First-principles data

Within DFT (r2SCAN), MnSc2Si2 (P4/mbm) is found to have a DOS(E_F) of 0.42 per eV per atom.
Hf3ZnN2 (P6_3/mmc) was studied in DFT (r2SCAN), where its DOS(E_F) equals 0.53 per eV per atom.
Within DFT (r2SCAN), Au2CuMn (Pmmn) is found to have a DOS(E_F) of 0.37 per eV per atom.
AlRh5Hf2B2 (P4/mbm) was studied in DFT (r2SCAN), where its DOS(E_F) equals 0.40 per eV per atom.
Within DFT (r2SCAN), ZnRuY4 (C2/c) is found to have a DOS(E_F) of 0.81 per eV per atom.
In3Hg2CeCl6 (C2/m) was studied in r2SCAN+U, where its DOS(E_F) equals 0.006 per eV per atom.
Heusler MnPd2Sb (Fm-3m) was studied in DFT (r2SCAN), where its DOS(E_F) equals 0.32 per eV per atom.
AlTa4B (P4/mcc) was studied in DFT (r2SCAN), where its DOS(E_F) equals 0.45 per eV per atom.
Ru2Mg3La2 (C2/m) was studied in DFT (r2SCAN), where its DOS(E_F) equals 0.49 per eV per atom.
Within DFT (r2SCAN), Ga2ZnMgCa4 (R-3m) is found to have a DOS(E_F) of 0.44 per eV per atom.
CrGePO (P4/nmm) was studied in DFT (r2SCAN), where its DOS(E_F) equals 0.16 per eV per atom.
Within DFT (r2SCAN), PuNiCaS3 (Cmcm) is found to have a DOS(E_F) of 0.57 per eV per atom.
Within DFT (r2SCAN), Sn4AlMg3Ba2 (P-4m2) is found to have a DOS(E_F) of 0.19 per eV per atom.
Within DFT (r2SCAN), Pd2BaAs2 (I4/mmm) is found to have a DOS(E_F) of 0.40 per eV per atom.
NbTiZr2O (P4/mmm) was studied in DFT (r2SCAN), where its DOS(E_F) equals 0.75 per eV per atom.
Within DFT (r2SCAN), ScPt2Au (I-4m2) is found to have a DOS(E_F) of 0.26 per eV per atom.